monoclinic ZrO$_{2}$($\bar{1}$11), hydroxylated (4.5 bridging OH per nm²), reaction Hf(MeCp)2Me(OMe) → Hf(MeCp)2(OMe)* + Me* (Hf(MeCp)2Me(OMe) = methoxo(methyl)bis(methylcyclopentadienyl)hafnium), 1.33 nm² cell; ωB97M-V//r²SCAN+rVV10 (remark: r2SCAN+rVV10 missed its lab check on barriers); transition-state energy (relative to the separated reactants) -0.71 eV
amorphous Al$_{2}$O$_{3}$ surface bearing 7.2 OH groups per nm², reaction [C6H6N]* + GaMe3 → Me* + [C6H6N]GaMe2 (GaMe3 = trimethylgallium) at a full inhibitor layer of aniline (bound by aniline + OH* → C6H6N* + H2O; 4.5 per nm²), 1.11 nm² cell; rev-vdW-DF2//r²SCAN+rVV10 (remark: not checked against measurements; from a constrained structure, not a true saddle; one patch of a glass that a learned potential made; the slab has a lower form); transition-state energy (relative to the separated reactants) 2.10 eV; activation barrier (from the adsorbed state) 2.45 eV
amorphous SiO$_{2}$ surface bearing 4.1 OH groups per nm², reaction O-[C4H12NSi]* + Ti(NMe2)4 → O-Ti(NMe2)3* + [C4H12NSi]NMe2 (Ti(NMe2)4 = tetrakis(dimethylamido)titanium) at a full inhibitor layer of bis(dimethylamino)dimethylsilane (bound by SiMe2(NMe2)2 + H* → SiC4H12N* + C2H7N; 2.1 per nm²), less one molecule per cell,, 1.45 nm² cell; HSE06-D3(BJ)//r²SCAN+rVV10 (remark: not checked against measurements; a higher saddle may lie on the way; an unconfirmed saddle; one patch of a glass that a learned potential made; the reference layer relaxed to a lower form; the slab has a lower form); transition-state energy (relative to the separated reactants) 0.85 eV; activation barrier (from the adsorbed state) 1.67 eV
bare (110) face of tungsten, reaction Mo(CO)6 → Mo(CO)5* + CO* at a full inhibitor layer of butylphosphonic acid (bound by BuPO3H2 → PC4H10O3* + ½ H2; 5.4 per nm²), less one molecule per cell,, 1.48 nm² cell; optB88-vdW//r²SCAN+rVV10 (remark: not checked against measurements; a higher saddle may lie on the way; from a constrained structure, not a true saddle; the inhibitors move aside, over an unknown barrier; the reference layer relaxed to a lower form); transition-state energy (relative to the separated reactants) 2.30 eV; activation barrier (from the adsorbed state) 3.00 eV; shift of the transition-state energy by the inhibitor (inhibited less uninhibited surface, each at its best site) 6.80 eV
Si-rich hydrogenated amorphous silicon nitride (a-SiN:H, 13 at.% H, Si$_{52}$N$_{56}$H$_{16}$ supercell), reaction Si-H + H2O → Si-OH + H2 of one molecule with one Si-H bond, at one 1.48 Å bond picked as typical, with the attacked Si bonded to 1 H and 3 N, and the leaving H to 1 Si; rev-vdW-DF2 on r²SCAN+rVV10 geometries (remark: barely checked against measurements; the glass is a bond-switching model; probably about 0.2 eV too low, to judge by coupled cluster on molecules); transition-state energy (relative to the free gas and the empty glass) 1.24 eV; activation barrier (from the molecule's lowest state beside the bond) 1.75 eV
non-crystalline HfO$_{2}$, reaction Hf-O + NH3 → Hf-NH2 + H-O of one molecule with one Hf-O bond, at one 3.55 Å bond picked for a low transition state, with the attacked Hf bonded to 6 O, and the leaving O to 3 Hf at angles of 85°, 95° and 126° to the bond; r²SCAN+rVV10 (remark: barely checked against measurements; a learned potential made the glass; other bonds change too; probably about 0.2 eV too low, to judge by coupled cluster on molecules; the search is unsure in glasses with a metal; the attacked bond doesn't fully break; counted from a lower form of the glass); transition-state energy (relative to the free gas and the empty glass) 0.60 eV
amorphous Si3N4 with 4.3 NH2 and 4.3 NH per nm², reaction N-H* + Hf(NMe2)4 → N-Hf(NMe2)3* + HNMe2 (Hf(NMe2)4 = tetrakis(dimethylamido)hafnium) at a full inhibitor layer of HCOOH (bound by HCOOH + NH2* → CHO2* + NH3; 4.3 per nm²), 1.16 nm² cell; HSE06-D3(BJ)//r²SCAN+rVV10 (remark: not checked against measurements; an unconfirmed saddle; its edge-sharing tetrahedra may be unusually reactive; one patch of a glass that a learned potential made; the slab has a lower form); transition-state energy (relative to the separated reactants) -0.33 eV; activation barrier (from the adsorbed state) 0.68 eV; shift of the transition-state energy by the inhibitor (inhibited less uninhibited surface, each at its best site) 0.60 eV
hydrogenated amorphous silicon nitride (SiN:H) with 20% H (modelled as Si44N62H26), reaction Si-N + H2S → Si-SH + H-N of one molecule with one Si-N bond, at one 1.77 Å bond picked as typical, with the attacked Si bonded to 1 H and 3 N, and the leaving N to 3 Si at angles of 106° and 126° to the bond; r²SCAN+rVV10 (remark: barely checked against measurements; the glass is a bond-switching model; other bonds change too; probably about 0.2 eV too low, to judge by coupled cluster on molecules; the highest of 2 saddles; a higher saddle may lie on the way); transition-state energy (relative to the free gas and the empty glass) 2.29 eV; activation barrier (from the molecule's lowest state beside the bond) 0.97 eV
bare (0001) face of ruthenium, reaction Hf(MeCp)2Me(OMe) → C14H19HfO* + H* (by C-H scission; Hf(MeCp)2Me(OMe) = methoxo(methyl)bis(methylcyclopentadienyl)hafnium) at a full inhibitor layer of (dimethylamino)trimethylsilane (bound by SiMe3(NMe2) → SiC5H14N* + ½ H2; 1.9 per nm²), 1.57 nm² cell; rev-vdW-DF2//r²SCAN+rVV10 (remark: not checked against measurements; an unconfirmed saddle; the inhibitors move aside, over an unknown barrier); transition-state energy (relative to the separated reactants) 0.41 eV; activation barrier (from the adsorbed state) 0.98 eV; shift of the transition-state energy by the inhibitor (inhibited less uninhibited surface, each at its best site) 2.14 eV
wurtzite CoO(0001) with 5.7 bridging OH per nm² (a model of cobalt's native oxide), reaction O-H* + HfCl4 → O-HfCl3* + HCl at a full inhibitor layer of acetylacetone (enol) (bound by Hacac + OH* → C5H7O2* + H2O; 2.8 per nm²), 1.40 nm² cell; rev-vdW-DF2//r²SCAN+rVV10 (remark: not checked against measurements; from a constrained structure, not a true saddle; the products lie above the transition state; this method nearly closes the oxide's gap); transition-state energy (relative to the separated reactants) -1.29 eV; shift of the transition-state energy by the inhibitor (inhibited less uninhibited surface, each at its best site) 0.77 eV
bare (111) face of copper, reaction [C2F3O2]* + HfCl4 → Cl* + [C2F3O2]HfCl3* at a full inhibitor layer of CF3COOH (bound by CF3COOH → C2O2F3* + ½ H2; 6.1 per nm²), less one molecule per cell,, 1.48 nm² cell; r²SCAN+rVV10 (remark: not checked against measurements; the top may be a constrained point on the way into the layer); transition-state energy (relative to the separated reactants) -0.32 eV
bare (110) face of molybdenum, reaction [C4H9S]* + MoO2(acac)2 → acac* + [C4H9S]MoO2(acac) (MoO2(acac)2 = bis(acetylacetonato)dioxomolybdenum) at a full inhibitor layer of butanethiol (bound by BuSH → C4H9S* + ½ H2; 5.9 per nm²), 1.54 nm² cell; r²SCAN+rVV10 (remark: not checked against measurements; a structure isn't fully relaxed; from a constrained structure, not a true saddle; its electronic state is in doubt); transition-state energy (relative to the separated reactants) 5.75 eV; activation barrier (from the adsorbed state) 6.57 eV
bare TiN(100) surface, reaction Ru(EtCp)2 → C14H17Ru* + H* (by C-H scission, on the surface's metal atoms; Ru(EtCp)2 = bis(ethylcyclopentadienyl)ruthenium) at a full inhibitor layer of benzotriazole (bound by benzotriazole → C6H4N3* + ½ H2; 5.0 per nm²), 1.78 nm² cell; optB88-vdW//r²SCAN+rVV10 (remark: not checked against measurements; from a constrained structure, not a true saddle); transition-state energy (relative to the separated reactants) 4.39 eV; activation barrier (from the adsorbed state) 5.28 eV; shift of the transition-state energy by the inhibitor (inhibited less uninhibited surface, each at its best site) 4.18 eV
amorphous SiC:H with a hydrogen content of 42 at.% (simulation cell Si$_{40}$C$_{44}$H$_{60}$), reaction Si-Si + NH3 → Si-NH2 + H-Si of one molecule with one Si-Si bond, at one 2.39 Å bond picked for a low transition state, with the attacked Si bonded to 2 C and 2 Si, and the leaving Si to 1 H, 2 C and 1 Si at angles of 98°, 116° and 116° to the bond; r²SCAN+rVV10 (remark: barely checked against measurements; the glass is a bond-switching model; probably about 0.2 eV too low, to judge by coupled cluster on molecules); transition-state energy (relative to the free gas and the empty glass) 1.43 eV; activation barrier (from the molecule's lowest state beside the bond) 1.45 eV
non-crystalline MgSiO$_{3}$, reaction Si-O + H2O → Si-OH + H-O of one molecule with one Si-O bond, mean over 3 typical bonds; rev-vdW-DF2 on r²SCAN+rVV10 geometries (remark: barely checked against measurements; a learned potential made the glass; probably about 0.2 eV too low, to judge by coupled cluster on molecules; the search is unsure in glasses with a metal; at some sites the attacked bond doesn't fully break); transition-state energy (relative to the free gas and the empty glass) 1.38 eV
amorphous Ta$_{2}$O$_{5}$ surface bearing 4.7 OH groups per nm², reaction O-H* + Hf(NMe2)4 → O-Hf(NMe2)3* + HNMe2 (Hf(NMe2)4 = tetrakis(dimethylamido)hafnium) at a full inhibitor layer of butanethiol (bound by BuSH + OH* → C4H9S* + H2O; 3.1 per nm²), 1.27 nm² cell; r²SCAN+rVV10 (remark: not checked against measurements; from a constrained structure, not a true saddle; one patch of a glass that a learned potential made; the slab has a lower form); transition-state energy (relative to the separated reactants) -0.70 eV; activation barrier (from the adsorbed state) 0.86 eV